{"formula": "the reaction SiBrCH3* → CH3* + SiBr* on Si-terminated Mo3Si(110)", "xc": "harmonic transition-state theory on optB88-vdW//rev-vdW-DF2", "remark": "the same calculation in rev-vdW-DF2 missed its lab check on barriers", "log10 k_f(200 °C) in s⁻¹": -2.0, "log10 k_f(300 °C) in s⁻¹": 0.5, "log10 k_f(400 °C) in s⁻¹": 2.3, "log10 of the reverse rate constant in s⁻¹ at 300 °C, per site at unit coverages": 2.7}
{"formula": "solution-phase oxidation by HO2⁻ of the Ge–Si linkage in Ge(SiH3)F2–SiH3 (a cluster mimicking SiGe, with water as solvent)", "case": "3 more waters included explicitly, 1 mol dm⁻³ etchant, oxidation proceeds stepwise", "xc": "ωB97M-V/SMD//B3LYP-D4", "remark": "this method missed its lab check", "relative Gibbs energy of the pre-reactive complex (25 °C, separated reactants as zero) [kJ mol⁻¹]": 8.6, "relative Gibbs energy of intermediate 1 (adduct, 25 °C, separated reactants = 0) [kJ mol⁻¹]": -31.7, "Gibbs energy of the second transition state relative to the separated reactants (Si-O forms, Ge-Si breaks and Ge-O breaks, 25 °C) [kJ/mol]": 20.0, "free energy of INT2 (bond broken, no replacement group bound) with respect to the isolated reactants at 25 °C [kJ mol⁻¹]": -51.6, "Gibbs energy of the third transition state relative to the separated reactants (Ge-O forms and O-O breaks, 25 °C) [kJ/mol]": -7.5, "product-complex free energy at 25 °C, referenced to the free reactants [kJ mol⁻¹]": -507.0}
{"formula": "bare copper(111)", "case": "reaction FC6H4NH2 → C6H5FN* + H* (by C-H scission), surface cell area 0.88 nm²", "xc": "optB88-vdW//r2SCAN+rVV10", "remark": "not checked against measurements", "reaction energy to the adsorbed products, relative to the separated reactants [eV]": -0.06}
{"formula": "amorphous In-Ga oxide (In:Ga = 2:1)", "case": "In atom (bonded to 5 O and 1 H; to 6 O without the defect; 1.97 Å from the defect) at an O vacancy holding one H (charge +1; as H on metal; the missing O was bonded to 2 In and 1 Ga; nearest metals In at 1.9 Å, In at 2.1 Å, Ga at 2.6 Å, Ga at 3.1 Å and Ga at 3.3 Å)", "xc": "r²SCAN", "remark": "such values missed their lab check, which had only other elements; a learned potential made the glass; the sign means little, as η is near 1", "¹¹⁵In C_Q [MHz]": 195, "quadrupolar asymmetry": 0.99}
{"formula": "monoclinic ZrO2", "sg": "P21/c", "case": "Mo on Zr's site, net spin 1 μB at charge +1 and 2 μB at charge 0", "xc": "HISS", "remark": "the host also self-traps holes; such values missed their lab check", "spectral width of the emission at T = 0 K (h⁺ capture, initial q = 0) [eV]": 0.56}
{"formula": "gaseous C5F12", "case": "name: perfluoropentane", "xc": "ωB97M-V//ωB97X-D3(BJ)", "E(cation, optimized) − E(cation, neutral geometry) [eV]": -0.72}
{"formula": "aqueous conversion of [Al(C4H3O6)(H2O)3] (octahedral, singlet, ligand bound by 1 alcohol O and 2 carboxyl O, protonated at alcohol O) to [Al(C4H4O6)(OH)(H2O)3] (octahedral, singlet, ligand bound by 1 alcohol O and 1 carboxyl O, protonated at alcohol O and carboxyl O)", "case": "balanced by liquid water; ligand, in any protonation state: L-tartrate", "xc": "ωB97M-V/SMD//B3LYP-D4 with 12 explicit outer waters and a learned potential's vibrations", "remark": "not checked against measurements; unsure by about 10 kJ/mol", "standard free energy change ΔG° at 25 °C [kJ mol⁻¹]": 21.0}
{"formula": "amorphous InGaZnO4", "case": "O atom (bonded to 2 In, 1 Ga and 1 Zn; 3.42 Å from the defect) at an O vacancy (charge 0; the missing O was bonded to 2 In and 1 Zn; nearest metals Zn at 1.7 Å, In at 1.8 Å, In at 2.2 Å, Zn at 2.7 Å and Zn at 3.1 Å)", "xc": "r²SCAN", "remark": "such values missed their lab check; a learned potential made the glass", "¹⁷O quadrupole coupling constant (C_Q) [MHz]": -2.69, "quadrupolar asymmetry": 0.13}
{"formula": "atomic hydrogen adsorbed as a layer on Si-terminated NiSi2(111)", "case": "supercell area of 1.15 nm²", "xc": "rev-vdW-DF2", "surface work function at 0.9 adsorbates/nm² [eV]": 4.75, "average net Bader charge on each adsorbate at 0.9 nm^-2 [e]": -0.61, "surface work function at 2.6 adsorbates/nm² [eV]": 4.77, "average net Bader charge on each adsorbate at 2.6 nm^-2 [e]": -0.60, "surface work function at 5.2 adsorbates/nm² [eV]": 4.86, "average net Bader charge on each adsorbate at 5.2 nm^-2 [e]": -0.60}
{"formula": "the gas-phase dissociative ionization e⁻ + AuMe(CO) → Au(CO)⁺ + CH3 + 2 e⁻", "xc": "ωB97M-V//ωB97X-D3(BJ)", "remark": "not checked against measurements", "thermochemical reaction threshold ΔE(0 K) [eV]": 10.82}
{"formula": "bare tungsten(110)", "case": "reaction [C4H7O]* + HfI4 → I* + [C4H7O]HfI3* at a full inhibitor layer of butanal (bound by butanal → C4H7O* + ½ H2; 4.0 per nm²), cell footprint 1.48 nm², gas pressure set to 10 Pa", "xc": "transition-state theory on r2SCAN+rVV10", "remark": "not checked against measurements; a product has no bond to the surface, and might desorb; from a constrained structure, not a true saddle; the top may be a constrained point on the way into the layer; with estimated vibrations", "log10 of the back-reaction rate constant in s⁻¹ at 250 °C": 4.9}
{"formula": "I-atom loss on electron ionization of gaseous SiHBr2I (products: SiHBr2⁺ + I + 2 e⁻)", "xc": "PBE0-D3(BJ)//ωB97X-D3(BJ)", "remark": "not checked against measurements", "thermochemical reaction threshold ΔE(0 K) [eV]": 10.75}
{"formula": "O-loss channel forming W(NH2)2⁻ in DEA to gaseous WO(NH2)2", "xc": "ωB97M-V//ωB97X-D3(BJ)", "remark": "not checked against measurements", "thermochemical reaction threshold ΔE(0 K) [eV]": 7.17}
{"formula": "amorphous In-Zn oxide (In:Zn = 1:1)", "case": "In atom (with a share of the trapped electrons; neighbours O at 2.10, 2.20, 2.27 and 2.43 Å; nearest metal Zn at 2.65 Å; 2.84 Å from the defect) at interstitial H (charge -1; as a hydroxyl; nearest metals Zn at 2.3 Å, In at 2.5 Å, In at 2.6 Å, In at 2.8 Å and In at 2.8 Å)", "xc": "r²SCAN", "remark": "a learned potential made the glass; metals trap two of the electrons, and in HSE06 such forms are almost never as stable as charge +1; includes a lasting rearrangement of the glass", "change in s-orbital occupation in the atomic sphere relative to the same atom in the defect-free structure": 0.17}
{"formula": "a-GaZnO (Ga:Zn = 5:1)", "case": "Ga atom (neighbours O at 1.85, 1.88 and 1.93 Å; H at 1.64 Å; nearest metal Ga at 3.06 Å; 1.64 Å from the defect) at an O vacancy holding one H (charge +1; as H on metal; the missing O was bonded to 2 Ga and 1 Zn; nearest metals Ga at 1.9 Å, Ga at 2.0 Å, Ga at 3.2 Å, Ga at 3.3 Å and Zn at 3.5 Å)", "xc": "HSE06 ΔSCF on r2SCAN geometries", "remark": "not checked against measurements; a learned potential made the glass; without the cell's charged background, about 0.2 eV higher per unit of positive charge", "Ga 2p core-level binding energy shift relative to the Ga average in the defect-free film [eV]": 0.05}
{"formula": "loss of one H atom from adsorbed SiH3OH to the Ru(10-15) surface, leaving SiH2OH* and H*", "xc": "harmonic transition-state theory on optB88-vdW//rev-vdW-DF2", "remark": "the same calculation in rev-vdW-DF2 missed its lab check on barriers; a bond is so stretched that an adsorbate may be little more than its pieces; it probably has a faster way to split; no saddle, as the path falls straight to the products; a reactant or product has no intact minimum", "log10 of the reverse rate constant in s⁻¹ at 300 °C, per site at unit coverages": 10.7}
{"formula": "one Sn atom on defect-free freestanding single-layer 1T-ZrS2", "xc": "RPBE on r2SCAN+rVV10 geometries", "remark": "not checked against measurements; assumes that the spin changes freely", "activation energy for penetration of the sheet from the site where it lands [eV]": 3.85}
{"formula": "adsorbate-free Si(001)-(2×1)", "case": "reaction BH3(g) → BH2* + H* (dissociative adsorption) at neighbouring atoms of two dimers in one row (bare Si and bare Si), 2.36 nm² supercell", "xc": "r2SCAN+rVV10", "remark": "the path was followed in a higher electronic state", "r(B-Si), bond formed, in the product geometry [Å]": 1.92, "r(H-Si), bond formed, in the product geometry [Å]": 1.49}
{"formula": "gaseous NiCl2(thf)", "case": "name: dichloro(tetrahydrofuran)nickel", "xc": "PBE0-D3(BJ)//ωB97X-D3(BJ)", "remark": "not checked against measurements; DFT may falsely share the charge between the ion's pieces", "adiabatic ionisation potential (AIP) for forming the cation as weakly bound fragments [eV]": 8.60}
{"formula": "OH-terminated α-cristobalite SiO2(101) bearing 4.9 single Si–OH groups per square nanometer", "case": "N atom (bonded to 2 C and Al) of intact adsorbed Al(NMe2)3, adsorbed at an areal density of 0.61/nm²", "xc": "r2SCAN+rVV10", "remark": "at best metastable, as a reacted form is lower", "N–C bond length [Å]": 1.45, "N–Al bond length [Å]": 1.81, "height along the surface normal, measured from the adsorbate-free slab's topmost heavy atom [Å]": 2.8}
{"formula": "CH3CH(CH3)CH3(a) → CH3CH(CH2)CH3(a) + H(a) on the Al-terminated (100) face of RuAl", "xc": "harmonic transition-state theory on optB88-vdW//rev-vdW-DF2", "remark": "the same calculation in rev-vdW-DF2 missed its lab check on barriers", "log10 k_f(200 °C) in s⁻¹": -3.1, "log10 k_f(300 °C) in s⁻¹": -0.5, "log10 k_f(400 °C) in s⁻¹": 1.3, "log10 of the reverse rate constant in s⁻¹ at 300 °C, per site at unit coverages": -0.5, "log₁₀ of the surface reaction probability per collision from the gas phase at 300 °C": -11.9}
{"formula": "aqueous cleavage of the Si-O bond of SiF2-O in the ring SiF2O(SiH2O)3 (a cluster model of SiO2) by HF", "case": "with 3 extra explicit water molecules and 1 M etchant, via an associative route", "xc": "PBE0-D3(BJ)/SMD//B3LYP-D4", "remark": "this method missed its lab check; in ωB97M-V/SMD it lies below a neighboring minimum, so is no barrier from that side", "free energy of the third activated complex (H transfer) relative to the sum of the individual reactant free energies at 25 °C [kJ mol⁻¹]": 39.1}
{"formula": "gaseous BeO", "case": "name: beryllium monoxide", "xc": "CCSD(T)//ωB97X-D3(BJ)", "remark": "not checked against measurements", "vertical IP [eV]": 10.12, "adiabatic IE [eV]": 9.92, "vertical first electron affinity [eV]": 2.12, "EA_adiab [eV]": 2.17, "negative-ion vertical detachment energy [eV]": 2.18}
{"formula": "polar orthorhombic (Pca21) ZrO2 with La on 3.12% of the cation sites, Al on 3.12% of the cation sites and compensating vacancies on 1.56% of the O sites", "case": "stress-free, one quasi-random Zr30LaAlO63 cell", "xc": "r²SCAN", "remark": "not checked against measurements", "unit-cell edge length a [Å]": 5.284, "lattice parameter b [Å]": 5.061, "c [Å]": 5.117}
{"formula": "Mo substituting for Co at the Σ11 (113)[1-10] symmetric tilt grain boundary in fluorite CoSi2", "case": "substituting for Co 1.0 Å from the boundary plane, one solute atom per 0.94 nm²", "xc": "r²SCAN", "remark": "not checked against measurements; the solute relaxes over 1 Å off that site", "segregation energy from substitutional solution in the CoSi2 bulk (negative when the solute is bound) [eV]": -1.62}
{"formula": "the gas-phase reaction CH3NHCH2CH2N(CH3)CH3 → CH3NHCH2CH2NCH3 + CH3", "xc": "a collision-limit estimate on ωB97M(2)//PBE0-D3(BJ) with Lindemann falloff", "remark": "not checked against measurements", "log10(k_max / s⁻¹) at 300 °C in 100 Pa N2, with k_max an upper bound on the rate constant": -9.9}
{"formula": "amorphous LaAlO3", "case": "reaction La-O + NH3 → La-NH2 + H-O of one molecule with one La-O bond, at one 2.59 Å bond picked as typical, with the attacked La bonded to 7 O, and the leaving O to 1 Al and 3 La at angles of 92°, 99° and 102° to the bond", "xc": "r2SCAN on r2SCAN+rVV10 geometries", "remark": "barely checked against measurements; a learned potential made the glass; other bonds change too; probably about 0.2 eV too low, to judge by coupled cluster on molecules; the search is unsure in glasses with a metal; a higher saddle may lie on the way", "TS energy (relative to the isolated molecule and bare glass) [eV]": 2.18, "activation energy relative to the molecule's lowest-energy state next to the bond [eV]": 1.65}
{"formula": "the aqueous reaction H2O + SiHCl(SiH3)2 → HCl + SiH(OH)(SiH3)2", "case": "undissociated molecules at 1 mol/L in pure water, no explicit solvent", "xc": "r2SCAN-D4/SMD//B3LYP-D4", "remark": "checked against only a few measurements", "Gibbs free energy of reaction at 25 °C [kJ mol⁻¹]": 15.0}
{"formula": "Ga2S3 monolayer (α-In2Se3 prototype)", "case": "at -4% biaxial strain, in a form with sixfold metals and the middle anion moved along a lattice vector, on the polar form's lattice", "xc": "r2SCAN+rVV10", "remark": "not checked against measurements", "relative energy with respect to the polar structure [meV per 5-atom cell]": 111.34}
{"formula": "a-InGaO (In:Ga = 3:1)", "case": "O atom (neighbours Ga at 1.90 Å (which has 4 O), In at 2.24 Å (5 O), In at 2.24 Å (6 O), In at 2.30 Å (6 O)), melt-quench model no. 2, without defects, 1 eV smearing, energy calibration from the experimental ZnO peak position", "xc": "LAK with a full core hole on r2SCAN geometries", "remark": "not checked against measurements; a learned potential made the glass", "O K-edge XANES peak height (absolute cross section, peak 1 of 2) [Mb]": 1.41, "oxygen K-edge photoabsorption cross section at peak 2 of 2 [Mb]": 0.71}
{"formula": "single Cu atom adsorbed on the distorted bare (100) surface of cubic TaN", "xc": "transition-state theory on rev-vdW-DF2", "remark": "the same calculation in r2SCAN+rVV10 missed its lab check on barriers; the saddle is unconfirmed; a soft, vacancy-free slab, unlike the real crystal", "site-to-site jump frequency per path along the easiest direction at 25 °C [s⁻¹]": 5.1e+10}
{"formula": "CoSi", "sg": "P2_13", "case": "randomly distributed N interstitials, defect-to-lattice-site ratio 6.2:100", "xc": "PBEsol", "density ρ [g/cc]": 6.58, "ΔV/V_0 vs. the defect-free crystal with equal site count (uncertainty ≥ 0.5 percentage points) [%]": 6.1}